First-principles data

[HSE06 ΔSCF on r2SCAN+rVV10 geometries] hydroxylated monoclinic HfO2(-111), with 2.3 terminal OH and 2.3 bridging OH per nm², surface Hf atom (bonded to 7 O; 1.5 Å below the adsorbate-free surface's top heavy atom) beside intact adsorbed WCl6, coverage 0.76 per nm² (remark: its lab check passed, but had no case like this; at best metastable, as a reacted form is lower; a bond of the surface opens; less sure for a transition metal in a compound): Hf 4f7/2 core-level shift with respect to the substrate line = -0.29 eV